Relaxed structures from a DFT study of the aqueous oxidation of the Si-C bond of Si(OH)F2-CH3 (a cluster model of a low-k organosilicate) by H2O2; 3 further explicit waters, multistep oxidation

They can include metastable forms and fragments. Learned potentials proposed many of the starting structures.

The reactants' complex (1 C, 2 F, 12 H, 6 O and 1 Si atoms, singlet), relaxed in B3LYP-D4 in a continuum of water:
22
pbc="F F F"
O -0.114 -1.867 -0.385
Si -1.262 -1.311 0.587
F -0.621 -0.885 2.015
F -1.816 0.112 0.036
C -2.64 -2.48 0.832
O 2.989 -0.314 -0.352
O 1.979 -0.596 -1.339
O -0.124 2.444 -0.028
O 1.633 0.982 1.551
O 1.418 1.833 -2.22
H -0.922 1.885 -0.031
H -3.391 -2.055 1.515
H -3.126 -2.704 -0.131
H -2.267 -3.423 1.261
H 2.474 0.134 0.383
H 0.678 -1.341 -0.706
H 0.816 2.149 -1.504
H -0.429 3.338 0.192
H 1.05 0.373 2.031
H 1.018 1.571 1.055
H 1.772 0.307 -1.735
H 0.884 1.847 -3.029

The products' complex (1 C, 2 F, 12 H, 6 O and 1 Si atoms, singlet), relaxed in B3LYP-D4 in a continuum of water:
22
pbc="F F F"
O -1.527 1.666 0.245
Si -0.587 2.14 -0.957
F 0.78 2.756 -0.348
F -1.277 3.408 -1.649
C -2.074 -1.695 0.246
O 2.332 1.312 1.653
O -1.434 -0.754 1.112
O 1.251 -1.098 1.016
O 1.025 -1.142 -1.701
O -0.239 1.097 -2.118
H -1.506 0.71 0.595
H -3.152 -1.481 0.254
H -1.911 -2.725 0.602
H -1.699 -1.605 -0.787
H 1.95 1.929 1.005
H -0.463 -0.945 1.143
H 1.695 -1.805 1.509
H 1.697 -0.251 1.28
H 3.291 1.369 1.514
H 1.147 -1.211 -0.721
H 0.237 0.22 -1.951
H 0.462 -1.895 -1.94

An intermediate (1 C, 2 F, 12 H, 6 O and 1 Si atoms, singlet), relaxed in B3LYP-D4 in a continuum of water:
22
pbc="F F F"
O 0.528 -1.978 0.268
Si -0.484 -1.17 1.354
F -1.803 -2.029 1.835
F 0.407 -1.764 2.689
C -0.301 0.614 1.87
O -1.436 -0.589 -0.129
O -1.82 -1.645 -1.045
O -0.253 0.953 -1.714
O 1.71 -0.699 -1.856
O 0.575 3.123 -0.546
H 1.168 -2.572 0.687
H 0.754 0.913 1.749
H -0.546 0.716 2.939
H -0.925 1.315 1.298
H 1.695 -1.273 -2.638
H -0.98 -2.133 -1.16
H -0.795 0.382 -1.018
H 0.053 1.809 -1.258
H 1.348 -1.249 -1.117
H 0.575 0.377 -1.885
H 0.51 3.002 0.416
H 0.021 3.897 -0.738

An intermediate (1 C, 2 F, 12 H, 6 O and 1 Si atoms, singlet), relaxed in B3LYP-D4 in a continuum of water:
22
pbc="F F F"
O 0.454 0.903 0.023
Si 0.522 -0.344 -1.191
F 0.044 0.133 -2.692
F 2.095 0.209 -1.536
C 1.08 -2.079 -0.805
O -2.13 0.27 -0.997
O -1.163 -0.794 -0.792
O -1.112 1.024 1.989
O 2.403 2.489 0.57
O -1.875 -1.547 1.72
H 1.246 1.522 0.201
H 1.565 -2.506 -1.698
H 1.841 -2.047 -0.009
H 0.269 -2.751 -0.493
H -2.391 0.133 -1.925
H -1.651 -1.41 0.765
H -0.242 0.959 0.802
H -1.506 0.112 2.031
H 3.117 2.44 -0.087
H 2.115 3.417 0.558
H -1.858 1.624 1.832
H -2.821 -1.757 1.735
